Task: estimate the r2SCAN meta-GGA result for an O atom (bonded to 1 In and 3 Zn; 2.76 Å from the defect) at interstitial H (charge -1; as H on metal; nearest metals Zn at 1.7 Å, Zn at 1.7 Å, In at 2.8 Å, Ga at 3.0 Å and Zn at 3.4 Å) in a-In–Ga–Zn–O with cation ratio In:Ga:Zn = 1:1:4 (remark: not checked against measurements; a learned potential made the glass; usually not the lowest form at this charge; without the cell's charged background, about 0.2 eV higher per unit of positive charge; with the core hole its sign may differ).
Answer: initial-state contribution to the O 1s binding energy shift from the average over O atoms in the defect-free film 0.21 eV and initial-state O 1s core-level binding energy shift relative to the same atom in the defect-free structure -0.19 eV

Q: What does CCSD(T)//ωB97X-D3(BJ) give for the gas-phase dissociation MgMe(NH2) → Mg(NH2) + CH3 (remark: not checked against measurements)?
A: The ΔE<sub>diss</sub>(0 K) is 2.75 eV.

Task: estimate the HSE06 ΔSCF on r2SCAN+rVV10 geometries result for an O atom (in Cl2HMoO2; bonded to Mo) of the adsorbed product of the step O-MoOCl3* + H2O → O-MoOCl2(OH)* + HCl (earlier: MoOCl4 binds at O-H and loses Cl as HCl) on (101) surface of α-cristobalite SiO<sub>2</sub> with a single-silanol density of 4.9 nm⁻² (coverage 0.61 per nm²) (remark: its lab check passed, but had no case like this; the product may have lower forms).
Answer: BE(O 1s) relative to E<sub>vac</sub> of the surface prior to adsorption (single-line experimental calibration) 537.81 eV and oxygen 1s core-electron binding energy shift (ΔCEBE) from the same level in the substrate -0.15 eV

Task: estimate the ωB97X-D3(BJ) result for gaseous YH2(NH2)⁺ (doublet, rearranged, cation of: amidodihydridoyttrium).
Answer: shortest Y–H distance 1.908 Å and Y–N separation 2.402 Å

Q: What does transition-state theory on r2SCAN+rVV10 give for aniline adsorbed on Co(0001) with 1 ML of H in fcc hollow sites (0.84 nm² cell, gas at 10 Pa) (remark: not checked against measurements)?
A: The log10(equilibrium coverage) of the molecularly adsorbed species at 250 °C, as a fraction of sites and with reactions neglected is -6.4.

Task: estimate the r2SCAN meta-GGA result for an O atom (bonded to 3 Ga; 3.75 Å from the defect) at interstitial H (charge -1; as H on metal; nearest metals Zn at 1.7 Å, In at 1.9 Å, Ga at 3.1 Å, Ga at 3.4 Å and Zn at 3.4 Å) in amorphous InGaZnO4 of low density (5.53 g/cm³) (remark: such values missed their lab check; a learned potential made the glass; usually not the lowest form at this charge).
Answer: ¹⁷O QCC (C_Q) 4.69 MHz and quadrupole asymmetry parameter η 0.41

Task: estimate the RPBE//rev-vdW-DF2 result for the CH<sub>3</sub>CH(CH<sub>3</sub>)NC(CH<sub>3</sub>)N* + O* → CH<sub>3</sub>C(CH<sub>3</sub>)NC(CH<sub>3</sub>)N* + OH* step on the (111) surface of Cu.
Answer: activation energy relative to the separately adsorbed reactants 0.97 eV

Q: What does transition-state theory on optB88-vdW//r2SCAN+rVV10 (no better than guessing on published processes) give for the initial uptake of tetrakis(dimethylamido)hafnium after the inhibitor butanethiol (100 Pa; a layer with a one-molecule gap in each cell wherever it stays) on bare Pt(111) versus amorphous HfO2 with 6.7 OH per nm² (precursor at 10 Pa) (remark: r2SCAN+rVV10 missed its lab check on sticking probabilities; first steps on ideal surfaces, not a film's selectivity; one patch of a glass that a learned potential made; this approach missed its lab check on selectivity; uptake on HfO2 is rough; uptake on Pt(111) is rough)?
A: The log10 of the Pt(111)/HfO<sub>2</sub> uptake rate ratio at 150 °C is -18.8, the log10 of the Pt(111)/HfO<sub>2</sub> uptake rate ratio at 250 °C is -17.1 and the log10 of the Pt(111)/HfO<sub>2</sub> uptake rate ratio at 350 °C is -15.5.

Task: estimate the B3LYP-D4/C-PCM result for aqueous-phase scission of the silicon–oxygen bond in SiF<sub>3</sub>-OSi(OH)<sub>3</sub> (a molecular model for SiO<sub>2</sub>) by HCl (3 further explicit waters, etchant at 1 mol/L, its parts already together, associative path) (remark: this method missed its lab check).
Answer: increase in Gibbs energy at 25 °C across the pair of points setting the barrier in ωB97M-V 66.4 kJ mol⁻¹

Task: estimate the HSE06-D3(BJ)//r2SCAN+rVV10 result for the reaction ZrCl4 → ZrCl3* + Cl* on amorphous HfO2 with 6.7 OH per nm² (1.19 nm² cell) (remark: r2SCAN+rVV10 missed its lab check on barriers; includes a surface proton's move; one patch of a glass that a learned potential made).
Answer: ΔE‡ (from the adsorbed state) 0.93 eV

Task: estimate the ωB97M-V//ωB97X-D3(BJ) result for the gas-phase dissociative electron attachment e⁻ + CF3C≡CH → CF3 + C2H⁻ (parent molecule: 3,3,3-trifluoropropyne) (remark: not checked against measurements).
Answer: thermodynamic threshold (T = 0 K) 2.37 eV

Task: estimate the r2SCAN+rVV10 result for an O atom (bonded to C, and to 2 Mo of the surface) of intact adsorbed butanal on pristine Mo(110) (coverage 0.89 per nm²).
Answer: O-C bond distance 1.42 Å, closest O–Mo contact distance to the surface 2.08 Å, O-Mo bond length to surface (max) 2.25 Å and z coordinate relative to the highest non-hydrogen atom of the slab without adsorbate 1.7 Å

Task: estimate the r2SCAN + transition-state theory with r2SCAN vibrations result for Vac<sub>Al</sub> in Ni<sub>5</sub>Al<sub>3</sub> in Cmmm, orthorhombic (with the a axis shorter than b) (remark: this method missed its lab check on diffusion in compounds).
Answer: log10 of the defect diffusion coefficient along the b axis in cm²/s at 300 °C -19.6

Q: What does r2SCAN on r2SCAN+rVV10 geometries give for a Hf atom (in C9H24HfN3; bonded to 3 N, and to 2 Ge of the surface) of the adsorbed product of the step Hf(NEtMe)4 → Hf(NEtMe)3* + NEtMe* on bare Ge(100), with buckled dimers (p(2×2)) (coverage 0.78 per nm²) (remark: the product may have lower forms; less sure, as electrons probably drifted into a level that the hole pulls down)?
A: The QTAIM charge of Hf in the presence of the core hole, including the hole's charge is 1.77 e and the Bader electron gain ΔN of the adsorbate in response to core ionization (overestimates the transferred charge) is 0.84.

Task: estimate the r2SCAN meta-GGA result for an O atom (bonded to 2 In and 1 Ga; to 3 In and 1 Ga without the defect; 3.11 Å from the defect) at interstitial H (charge -1; as a hydroxyl; nearest metals In at 2.6 Å, In at 2.8 Å, Ga at 2.9 Å, Ga at 3.0 Å and Ga at 3.4 Å) in amorphous In-Ga oxide (In:Ga = 1:2) (remark: such values missed their lab check; a learned potential made the glass; metals trap two of the electrons, and in HSE06 such forms are almost never as stable as charge +1; the sign means little, as η is near 1).
Answer: ¹⁷O QCC (C_Q) -3.61 MHz and quadrupole asymmetry parameter η 0.91

Q: What does rev-vdW-DF2//r2SCAN+rVV10 give for the reaction N-H* + SiMe3Cl → N-SiMe3* + HCl (first ligand exchange) on β-Si3N4(0001) with 6.0 NH2 and 6.0 NH per nm² (1.50 nm² cell) (remark: not checked against measurements)?
A: The precursor-state adsorption energy before reaction (negative = bound) is -0.40 eV, the reaction energy after desorption of the gaseous product, relative to the separated reactants is 0.35 eV, the energy of the adsorbed products relative to the separated reactants, before desorption is 0.23 eV and the E<sub>des</sub> of the gaseous product is 0.12 eV.

Task: estimate the r2SCAN+rVV10//rev-vdW-DF2 result for the step in which adsorbed NbI<sub>5</sub> and adsorbed SiI<sub>3</sub> react to give adsorbed NbI<sub>4</sub> and adsorbed SiI<sub>4</sub> on Si-terminated NbSi<sub>2</sub>(10-12) (remark: the same calculation in rev-vdW-DF2 missed its lab check; close to its periodic image, so may depend on the cell's size; further bonds break past the saddle).
Answer: activation energy relative to the separately adsorbed reactants 0.57 eV

Q: What does transition-state theory on optB88-vdW//r2SCAN+rVV10 give for the reaction LaCp3 → C15H14La* + H* (by C-H scission; LaCp3 = tris(cyclopentadienyl)lanthanum) on bare W(110) surface (1.13 nm² cell, gas at 10 Pa) (remark: r2SCAN+rVV10 missed its lab check on sticking probabilities; crowded by its periodic images)?
A: The log10 of the rate constant of the reverse reaction in s⁻¹ at 250 °C is 2.4 and the lg of the reactive collision probability at the surface at 250 °C is 0.0.

Q: What does scalar-relativistic r2SCAN give for an isolated Mn⁰–Cs⁰ atom pair (lowest electronic state found, relative to the separate atoms) (remark: not checked against measurements)?
A: The V(r = 0.7 Å) is 656.6 eV, the V(r = 0.8 Å) is 410.1 eV, the V(r = 0.9 Å) is 258.5 eV, the V(r = 1 Å) is 162.3 eV, the V(r = 1.1 Å) is 105.3 eV and the V(r = 1.2 Å) is 70.34 eV.

Task: estimate the RPBE + transition-state theory with r2SCAN vibrations result for Si_Rh–V_Rh defect complex in Rh<sub>2</sub>Si in Pnma, orthorhombic (remark: the same calculation in r2SCAN missed its lab check on diffusion in compounds).
Answer: base-10 logarithm of the a-axis defect diffusivity in cm²/s at 300 °C -11.9

Q: What does PBEsol on rescaled r2SCAN geometries give for RhSi in Pnma, orthorhombic (remark: not checked against measurements)?
A: The area-normalised bulk conductance in the ballistic limit ([100] direction, 300 K) is 0.119 ×10¹⁵ S/m².

Q: What does PBEsol ΔSCF on r2SCAN+rVV10 geometries give for an O atom (bonded to H and C, and to Ti of the surface; donating an H bond to N) of intact adsorbed BuOH on clean TiN(100) surface (coverage 0.86 per nm²) (remark: its lab check passed, but had no case like this; the hole is probably overscreened in this small cell)?
A: The oxygen 1s electron binding energy below the Fermi level after calibration against a single experimental peak is 534.16 eV.

Task: estimate the B3LYP-D4/C-PCM result for the second intermediate in the aqueous cleavage of the Ta-N bond of TaO(OH)2-NHTaO(OH)2 (a cluster model of the oxidised surface of a nitride of Ta) by H2O2 (keeping its O-O bond) (3 further explicit waters, etchant at 1 mol/L, a path on which the metal first binds the new group; at this point: with the bond whole and a new group other than water on the metal).
Answer: Ta–N(leaving group) distance 2.330 Å

Task: estimate the CCSD(T)//PBE0-D3(BJ) result for the gas-phase reaction SbH2(nPr) → SbH2 + nPr.
Answer: BDE at 298 K 230.2 kJ mol⁻¹